DFT results

Q: What does vdW-DF2 give for CS2 (space group Pa-3, #205)?
A: The ΔEf is -0.04 eV/atom.